At the PET-MAD-S 1.6 (machine-learned potential) level, substitutional Tl on the Al site in AlC2MgV4 [P-6m2] (1 out of 4) shows a substitution energy of 1.50 eV.
At the OFR2 level, AgPd3Te [P2_1/m] (remark: doubtful: it includes the strain energy of another functional's geometry) shows a formation energy of -0.18 eV per atom.
At the r²SCAN level, CoFeGa [I4mm] (remark: doubtful) shows a shear modulus (Hill average) of 65.02 GPa, a Young's modulus (Hill average) of 170.5 GPa, an elastic constant C11 of 197.9 GPa, an elastic constant C12 of 127.6 GPa, an elastic constant C13 of 129.6 GPa and an elastic constant C33 of 186.8 GPa.
According to r²SCAN, a neutral Cu vacancy (site 1 of 3) in Cu9YZr2 [R-3m] (supercell size: 36 atoms) has a mean outward shift of the defect site's first shell of neighbours of -0.059 Å and a largest shift of a host atom of 0.182 Å.
At the GGA-PBEsol level, CdHg2STe2 [Imm2] shows a formation energy of -0.25 eV per atom.
According to HSE, a neutral Te vacancy (site 1 of 2) in PSiTe2Y4 [P2/m] (32-atom simulation cell, with respect to the elemental phases) (remark: doubtful: it includes the strain energy of another functional's geometry) has a formation energy of 4.14 eV.
According to BLYP, a neutral Al vacancy in AlZn7 [C2/m] (supercell size: 32 atoms) has a density of states within about 0.4 eV of the Fermi level of 0.317 states/eV per atom.
According to GGA-PBEsol, the CrF6Mg (11-20) surface [P312] (12.0 Å thick) has a net magnetic moment of 0.25 μB per atom.
At the r²SCAN level, Nb2IrCo3 [R-3m] shows a computed band gap of 0.00 eV.
At the DFT-LDA level, neutral Zn on the Pd site in PdSr2Zn [R3m] (supercell size: 28 atoms) shows a density of states within about 0.4 eV of the Fermi level of 0.588 states/eV per atom.
According to PET-MAD-S 1.6 (machine-learned potential), Mg3Se4Sn [I-42m] has a lowest optical phonon at the zone centre (negative if imaginary) of 54.16 cm⁻¹.
According to SG4, Bi2FInO4 [C2/m] has a computed smallest direct gap of 2.333 eV.
At the HSE level, Al2As3Ga2P [Fmm2] shows a computed widest gap near the Fermi level of 2.003 eV and a computed gap between filled and empty levels of 2.003 eV.
According to SevenNet-0 (machine-learned potential), RbKAu2S2 [Amm2] has a formation energy of -0.78 eV per atom.
At the r²SCAN level, the Al4CoGe2Y2 (101) surface [I4/mmm] (8.0 Å thick) shows a computed band gap of 0.00 eV.
According to HSE, the AuO3Ra2 (001) surface [Immm] (20.1 Å thick) (remark: doubtful: it includes the strain energy of another functional's geometry) has a surface energy of 0.51 J/m².
At the DFT-LDA level, substitutional S on the N site (site 2 of 2) in As3Ga7N2P2 [P1] (1 out of 4) (remark: doubtful: it includes the strain energy of another functional's geometry) shows a substitution energy of -0.87 eV.
According to r²SCAN, the (010) surface of Fe2P2O7 [C2/m] (11.9 Å film) has a net magnetic moment of 0.73 μB per atom.
At the rMS-RPBEl level, the O4ScTa (100) surface [Pmn2_1] (3.9 Å thick) (remark: doubtful: it includes the strain energy of another functional's geometry) shows a surface energy of 0.36 J/m².
At the optB88-vdW level, Ag substituting for Cu in Pt2CuAl [Pmmm] (1 in 8) shows a density of states within about 0.4 eV of the Fermi level of 0.244 states/eV per atom.
According to r²SCAN, substitutional Ge on the Al site (site 3 of 7) in Al7As2Sb5 [R3m] (1 out of 21) has a lattice constant a of 4.286 Å, a lattice constant c of 73.06 Å, a mean distance from the doped site to its 4 nearest neighbours of 2.673 Å and a change in volume per atom of 0.519 %.
At the EV93 level, substitutional Sc on the Zn site in gahnite (Al2O4Zn) (1 out of 8) shows a computed widest gap near the Fermi level of 4.490 eV and a computed gap between filled and empty levels of 0.000 eV.
According to r²SCAN, substitutional Fe on the Mn site in cubic Cl3CsMn (1 out of 8) has a net spin moment of the cell of 1 μB and a largest spin moment on one atom of 4.533 μB.
According to HISS+SOC, the BeCdHgTe3 (010) surface [Cm] (6.5 Å thick) has an electron affinity of 3.37 eV.